Calculated properties

[r2SCAN+rVV10] BiOSe in I4/mmm: ρ = 8.26 g/cm³, E_hull (compound itself excluded from the hull) = 46 meV atom⁻¹, crystal binding energy relative to isolated atoms = 3.58 eV/atom
[DFT (r2SCAN)] RbNb6S8 in P-3: volume = 19 A^3/atom